Simulation summary

amorphous oxide of Ga and Zn in the atomic ratio 1:1, Ga atom (bonded to 4 O; 3.24 Å from the defect) at an O vacancy (charge +2; the missing O was bonded to 1 Ga and 3 Zn; nearest metals Ga at 2.1 Å, Zn at 2.7 Å, Zn at 2.8 Å, Zn at 2.9 Å and Ga at 3.2 Å)
functional: HSE06 on r2SCAN geometries
remark: such values missed their lab check; a learned potential made the glass; includes a lasting rearrangement of the glass
quadrupole coupling C_Q of ⁷¹Ga: -8.4 MHz

amorphous oxide of Ga and Zn in the atomic ratio 2:1, Ga atom (bonded to 4 O and 1 H; to 4 O without the defect; 1.69 Å from the defect) at interstitial H (charge -1; as H on metal; nearest metals Zn at 1.7 Å, Ga at 1.7 Å, Ga at 2.8 Å, Ga at 3.0 Å and Ga at 3.4 Å)
functional: HSE06 on r2SCAN geometries
remark: such values missed their lab check; a learned potential made the glass; usually not the lowest form at this charge
quadrupole coupling C_Q of ⁷¹Ga: 14.6 MHz

amorphous oxide of Ga and Zn in the atomic ratio 5:1, Ga atom (bonded to 4 O at 1.83 to 1.87 Å) (the 2nd highest in coupling of 3 such), quenched sample no. 7, free of defects
functional: HSE06 on r2SCAN geometries
remark: such values missed their lab check; a learned potential made the glass
quadrupole coupling C_Q of ⁷¹Ga: -9.1 MHz

amorphous oxide of In and Ga in the atomic ratio 1:5, Ga atom (neighbours O at 1.86, 1.89, 1.91, 2.03 and 2.08 Å; nearest metal Ga at 3.03 Å; 2.99 Å from the defect) at an O vacancy (charge +2; the missing O was bonded to 3 Ga; nearest metals Ga at 1.9 Å, Ga at 2.2 Å, Ga at 2.8 Å, Ga at 3.0 Å and Ga at 3.3 Å)
functional: r2SCAN meta-GGA
remark: such values missed their lab check; a learned potential made the glass; includes a lasting rearrangement of the glass
quadrupole coupling C_Q of ⁷¹Ga: -21.1 MHz
field-gradient asymmetry η: 0.46